compound, symmetry, case, functional, remark, result
fluorinated (110)-oriented rutile SnO2 with a surface fluorine concentration of 9.3 atoms nm⁻², -, "reaction Sn(CH3)4* → Sn vacancy + Sn(CH3)4(g) at a top Sn atom (originally bonded to 5 O and 1 F), cell area 1.29 nm²", RPBE//r2SCAN+rVV10, not checked against measurements; a state may be metastable; sensitive to the slab's thickness; the last uptake includes an O atom's return to its site, etch product desorption energy -0.17 eV
"Mg/O co-substituted wurtzite AlN (4.17% of cation sites Mg, 4.17% of anion sites O)", -, "fully relaxed, single Al46Mg2N46O2 SQS", r2SCAN+rVV10, -, mean qB(Al) 2.50 e; mean qB(Mg) 1.70 e; mean qB(N) -2.50 e; mean qB(O) -1.79 e
single gas-phase pair of neutral Pd and Sb atoms, -, "lowest state found, E(AB) − E(A) − E(B)", scalar-relativistic r2SCAN, not checked against measurements, interaction potential at an internuclear distance of 0.35 Å 8911.9 eV; interaction potential at an internuclear distance of 0.4 Å 6154.8 eV; interaction potential at an internuclear distance of 0.45 Å 4451.4 eV; interaction potential at an internuclear distance of 0.5 Å 3315.5 eV; interaction potential at an internuclear distance of 0.6 Å 1889.2 eV; interaction potential at an internuclear distance of 0.7 Å 1084.8 eV
amorphous HfO2 with 6.7 OH per 100 Å² of surface, -, "reaction O-H* + HfI4 → O-HfI3* + HI at a full inhibitor layer of bis(dimethylamino)dimethylsilane (bound by SiMe2(NMe2)2 + H* → SiC4H12N* + C2H7N; 1.7 per nm²), less one molecule per cell,, 1.19 nm² surface unit cell, gas-phase pressure of 10 Pa", transition-state theory on HSE06-D3(BJ)//r2SCAN+rVV10, "not checked against measurements; from a constrained structure, not a true saddle; one patch of a glass that a learned potential made; the top may be a constrained point on the way into the layer; with estimated vibrations", "Arrhenius activation energy Ea with the adsorbed state as initial state, T = 250 °C 0.16 eV; log10[k(250 °C)/s⁻¹] for the adsorbed precursor state reacting 11.9; log10 of the reaction probability at 250 °C 0.0"
c-boron nitride, -, "B_i defect, charge +2, spin 1/2, about C3v symmetry, nucleus: N with 4 B at 1.50 to 1.59 Å, 2.49 Å from the atom with the most spin, mean of 3 alike", r2SCAN on HSE06 geometries, this charge is never the stable one; in a test radical the isotropic part was over 25% off the all-electron value, a_iso(¹⁴N) 10.2 MHz; ¹⁴N anisotropic hyperfine constant b (A∥ = a + 2b) 1.40 MHz
SiO2 on Si(110), -, Si atom (bonded to 4 Si at 2.35 to 2.42 Å; 1.3 Å from the defect's centre; 0.5 Å into the Si from the interface) at an O vacancy (charge 0; 0.6 Å into the amorphous SiO2 from the interface) in a stack, r2SCAN ΔSCF on HSE06 geometries, atoms' shifts narrowly missed their lab check; one small model of the interface; the frozen core made Si's shifts 12% too large in test molecules, Si 2p CLS vs. the average BE inside defect-free Si 0.04 eV
one Rh atom on a free-standing GaSe monolayer missing one Se atom from its upper face, -, -, HSE06+rVV10 on r2SCAN+rVV10 geometries, the same calculation in r2SCAN+rVV10 missed its lab check, "binding energy at the most stable site, relative to the free atom (positive = bound) 6.40 eV; energy of the transition state for crossing the sheet, with the free atom as zero -2.52 eV; energy change from an adatom on the pristine sheet to the most stable site -3.99 eV; transition-state energy for passing through the sheet, relative to an adatom on the pristine sheet -0.11 eV"
"Mo(110), with half a layer of O in threefold hollows (2×1)", -, "surface Mo atom (bonded to O and 10 Mo, and to N of the adsorbate; 1.1 Å below the adsorbate-free surface's top heavy atom) beside the adsorbed product of the step N2H4 → NHNH2* + H* (N2H4 dissociates at a bond to H), coverage 0.89 per nm²", r2SCAN ΔSCF on r2SCAN+rVV10 geometries, the product may have lower forms, "Fermi-referenced Mo 3d5/2 XPS binding energy calibrated to a single measured peak 228.05 eV; Mo 3d5/2 binding energy shift relative to the substrate peak 0.16 eV; Mo 3d5/2 XPS shift due to initial-state effects, measured from the substrate's own peak 0.30 eV; final-state contribution to the Mo 3d5/2 core-level shift relative to the substrate peak -0.14 eV"
Ru2Al3, No. 139, nitrogen diffusing interstitially, PBEsol on rescaled r2SCAN geometries, not checked against measurements; reaching this path from the most stable site may cost more, activation barrier for 3D migration neglecting zero-point vibrational energy 2.23 eV; 3D diffusion barrier with r2SCAN zero-point correction 2.20 eV
wurtzite Ga0.75Sc0.25N with 4.17% Lu on the cation sublattice, -, "fully relaxed, single Ga34Sc12Lu2N48 SQS, single domain", DFT-HSE06, not checked against measurements, "piezoelectric coefficient e33 1.59 C m⁻²; piezoelectric coefficient e31 -0.51 C m⁻²; piezoelectric coefficient e15 -0.26 C m⁻²; substrate-clamped piezoelectric coefficient (e31,f) -1.26 C m⁻²"
amorphous InGaZnO_x (In/Ga/Zn molar ratio 2/3/1), -, "O atom (bonded to 2 In, 1 Ga and 1 Zn at 1.98 to 2.27 Å), quenched, defect-free, sample ID 2", LAK on r2SCAN geometries, such values missed their lab check; a learned potential made the glass, ¹⁷O NMR quadrupolar coupling parameter C_Q 1.99 MHz
surface reaction HF(ads) → F(ads) + H(ads) on Al/Co-terminated CoAl(110), -, -, harmonic transition-state theory on RPBE//rev-vdW-DF2, -, "log10 of the forward rate constant in s⁻¹ at 200 °C 9.5; log10 of the forward rate constant in s⁻¹ at 300 °C 9.9; log10 of the forward rate constant in s⁻¹ at 400 °C 10.1; common logarithm of the rate constant of the back reaction in s⁻¹ per site, at 300 °C and unit coverages 1.7; base-10 logarithm of the reactive sticking coefficient at 300 °C -3.2"
Pt adatom on freestanding h-BN monolayer with one B vacancy and 3 O substituents on its rim, -, "adatom at its adsorption site, supercell with 71 sheet atoms", HSE06+rVV10 on r2SCAN+rVV10 geometries, -, HOMO energy relative to the vacuum level on the atom's side -5.83 eV; ε_LUMO relative to E_vac on the atom's side -2.87 eV
amorphous InGaZnO_x (In/Ga/Zn molar ratio 4/2/3), -, "In atom (bonded to 6 O; 3.75 Å from the defect) at interstitial H (charge -1; as H on metal; nearest metals Zn at 1.6 Å, In at 1.9 Å, In at 2.4 Å, In at 3.1 Å and In at 3.2 Å)", DFT-r2SCAN, "such values missed their lab check, which had only other elements; a learned potential made the glass; usually not the lowest form at this charge; includes a lasting rearrangement of the glass", ¹¹⁵In quadrupolar coupling constant C_Q -187 MHz; ηQ 0.23
bare Mo(110) versus amorphous Ta2O5 with 4.7 OH per nm², -, "initial uptake of MoCl5 after the inhibitor ethanol (100 Pa; a layer with a one-molecule gap in each cell wherever it stays), precursor at 10 Pa", transition-state theory on rev-vdW-DF2//r2SCAN+rVV10 (no better than guessing on published processes), "this method missed its lab check on sticking probabilities; first steps on ideal surfaces, not a film's selectivity; one patch of a glass that a learned potential made; the limits are for a further step that takes 1 s or no time; the slab has a lower form; this approach missed its lab check on selectivity; uptake on Mo(110) is rough; uptake on Ta2O5 is rough", lower bound on log10(r_uptake on Mo(110) / r_uptake on Ta2O5) at 250 °C 3.4; lower bound on log10(r_uptake on Mo(110) / r_uptake on Ta2O5) at 400 °C 3.7; upper estimate of log10 of the uptake rate on Mo(110) relative to Ta2O5 at 250 °C 5.3; upper estimate of log10 of the uptake rate on Mo(110) relative to Ta2O5 at 400 °C 5.0
amorphous Al3O3N, -, "one Ar atom, at one cell's bottleneck, in a ring of 6 Al, 1 N and 5 O atoms, centred 1.33 Å from the nearest atom of the undisturbed glass, closest contact Ar to O 2.58 Å", PBE0-D3(BJ) on r2SCAN+rVV10 geometries, not checked against measurements; a learned potential made the glass; bonds of the glass change; a lower path may be missing, "bottleneck energy of the easiest permeation path through the glass, relative to the permeant in vacuum 5.80 eV; diffusion energy barrier ΔE_diff (top of the easiest pathway through the glass, with the lowest-energy site as zero) 3.58 eV"
atomic F adsorbed on Rh(111) precovered with 15.9 Si per nm², -, 1.01 nm² cell, RPBE//rev-vdW-DF2, the same calculation in rev-vdW-DF2 missed its lab check on clean surfaces, "energy of adsorption (negative = exothermic) -4.21 eV; E_ads − E_ads(clean surface), positive if weaker -0.99 eV"
amorphous In-Ga-Zn oxide (In:Ga:Zn = 3:1:1), -, "O atom (bonded to 3 In and 1 Ga; 3.24 Å from the defect) at interstitial H (charge -1; as a hydroxyl; nearest metals In at 2.4 Å, In at 2.5 Å, In at 2.9 Å, Ga at 2.9 Å and Ga at 3.3 Å)", DFT-r2SCAN, "not checked against measurements; a learned potential made the glass; metals trap two of the electrons, and in HSE06 such forms are almost never as stable as charge +1; without the cell's charged background, about 0.2 eV higher per unit of positive charge; with the core hole its sign may differ", "O 1s binding energy shift without final-state effects, relative to the O average in the defect-free film 0.05 eV; defect-induced initial-state shift in the O 1s binding energy of the same atom -0.07 eV"
tetragonal (P4mm) BaTiO3(001) sandwiched between short-circuited Pt(001) electrodes, -, "abrupt interfaces, fcc Pt metal strained to match a single-domain, BaO-terminated film of 17 cation planes, biaxial film strain -1%", PBEsol on r2SCAN+rVV10 geometries, the same calculation in r2SCAN+rVV10 missed its lab check; includes any change in the interface's bonding, ΔφBn on switching P from pointing toward the electrode to pointing away from it -0.42 eV
the reaction CNH2* → CNH* + H* on Si-terminated CoSi2(111), -, -, harmonic transition-state theory on rev-vdW-DF2, this method missed its lab check on barriers, "log10 of the forward rate constant in s⁻¹ at 200 °C 2.5; log10 of the forward rate constant in s⁻¹ at 300 °C 4.4; log10 of the forward rate constant in s⁻¹ at 400 °C 5.6; common logarithm of the rate constant of the back reaction in s⁻¹ per site, at 300 °C and unit coverages 2.8"
diamond cubic silicon, -, "(As_Si + Al_Si) complex, minimum-energy configuration at every charge state", DD-r2SCAN, -, "lowest principal elastic dipole moment at charge 0 (positive sign: defect expands the lattice) 3.8 eV; median of the three elastic dipole tensor eigenvalues for the defect with charge 0 (positive when the crystal tends to expand) 4.4 eV; elastic dipole tensor, max. principal value (q = 0, > 0 for expansion) 4.4 eV"
"defective monoclinic ZrO2 (P21/c) containing non-charge-compensated O vacancies, 1.56% of O sites", -, "supercell of Zr32O63, σij = 0 for all components", DFT-PBEsol, not checked against measurements, "mean static dielectric constant at fixed strain 20.7; mean high-frequency relative permittivity 5.53; smallest principal value of εr^S (static) 16.8; intermediate principal static dielectric constant (strain-clamped) 21.6; largest principal low-frequency dielectric constant, clamped (fixed strain) 23.7"
aqueous reaction HOOCCOOH + Sn(OH)3(OGa(OH)2(H2O)) → Ga(OH)2(OC(O)(C(O)(OH)))(H2O) + Sn(OH)4, -, "in pure water, 1 M undissociated molecules, continuum solvation only", LC-ωPBE-D3(BJ)/SMD//B3LYP-D4, checked against only a few measurements, reaction Gibbs energy ΔrG at 25 °C -25.0 kJ mol⁻¹
amorphous SiO2 with 4.1 OH per 100 Å² of surface, -, "reaction O-H* + SiMe2(C2H4CF3)(NMe2) → O-SiMe2(C2H4CF3)* + HNMe2 (SiMe2(C2H4CF3)(NMe2) = (dimethylamino)dimethyl(3,3,3-trifluoropropyl)silane), 1.45 nm² surface unit cell, gas-phase pressure of 10 Pa", transition-state theory on r2SCAN+rVV10, this method missed its lab check on sticking probabilities; one patch of a glass that a learned potential made; the saddle may be that of another motion; the slab has a lower form, "Arrhenius activation energy Ea with the adsorbed state as initial state, T = 250 °C 0.58 eV; lg(A/s⁻¹) for the forward reaction of the adsorbed reactant, T = 250 °C 11.7; log10[k(250 °C)/s⁻¹] for the adsorbed precursor state reacting 6.0; lg(k_rev/s⁻¹), T = 250 °C 0.8; log10 of the reaction probability at 250 °C -3.1"
interstitial hydrogen in amorphous indium gallium zinc oxide (In:Ga:Zn = 1:1:2), -, 162-atom model no. 1, HISS + transition-state theory with r2SCAN prefactors, "a learned potential made the glass; the activation energy is too high, to judge by measurements", "diffusion activation energy of the defect (charge state +1, 100–400 °C) 1.22 eV; log10 of the pre-exponential factor of the diffusion coefficient in cm²/s, q = +1, from 100 to 400 °C -1.7"
gaseous Ge(GeH3)Cl3, -, name: trichloro(germyl)germane, B2GP-PLYP-D3(BJ)//ωB97X-D3(BJ), not checked against measurements, adiabatic ionisation energy 9.80 eV; vertical first electron affinity 0.19 eV; EA_adiab 1.40 eV; VDE of the anion 3.21 eV
gas-phase reaction SiH3I → SiH2 + HI, -, -, transition-state theory on ωB97M(2)//PBE0-D3(BJ), not checked against measurements; the saddle lies below the separated products, log10(k∞/s⁻¹) at 200 °C -17.1; log10(k∞/s⁻¹) at 300 °C -11.5; log10(k∞/s⁻¹) at 400 °C -7.5
substitutional Si on one Al site 5.3 Å below the Al-terminated Al3Ta(110) surface, -, -, r2SCAN+rVV10 on rescaled rev-vdW-DF2 geometries, the same calculation in rev-vdW-DF2 missed its lab check on pure metals, energy to replace one aluminum atom with silicon using the elemental solids as reservoirs 0.30 eV
clean Cu(111), -, "reaction Si2Cl6 → Si2Cl5* + Cl* at a full inhibitor layer of butanethiol (bound by BuSH → C4H9S* + ½ H2; 6.1 per nm²), less one molecule per cell,, 1.48 nm² surface unit cell, gas-phase pressure of 10 Pa", transition-state theory on r2SCAN+rVV10, "not checked against measurements; the inhibitors move aside, over an unknown barrier; the product can fall back, so it assumes a further step that takes 1 s; with estimated vibrations", "log10 of net reaction events per site per second at 250 °C, disregarding competing reactions -22.2; log10 of net reaction events per site per second at 400 °C, disregarding competing reactions -20.0; log10 of net reaction events per site per second at 550 °C, disregarding competing reactions -18.6"
the gas-phase oxidative addition CoCp(CO) + SiH2Cl2 → CoH(SiHCl2)Cp(CO), -, -, PW6B95-D3(BJ)//ωB97X-D3(BJ), the same calculation in ωB97M-V missed its lab check on transition metals' reaction enthalpies, ΔH of reaction at 298 K -82.7 kJ mol⁻¹
gaseous VI2, -, name: vanadium diiodide, binary-encounter-Bethe (BEB) theory on Hartree-Fock orbitals with an ωB97M-V threshold, not checked against measurements; its ionization threshold is unsure; Hartree-Fock's electronic state may differ from DFT's, Maxwellian-averaged ionization rate coefficient at an electron temperature of 2 eV 1.2e-15 m³/s; Maxwellian-averaged ionization rate coefficient at an electron temperature of 3 eV 7.6e-15 m³/s; Maxwellian-averaged ionization rate coefficient at an electron temperature of 5 eV 3.8e-14 m³/s; Maxwellian-averaged ionization rate coefficient at an electron temperature of 10 eV 1.5e-13 m³/s
YAu2Si2, I4/mmm, -, RPBE, not checked against measurements, a-axis Drude plasma energy squared 23.9 eV²; c-axis Drude plasma energy squared 25.0 eV²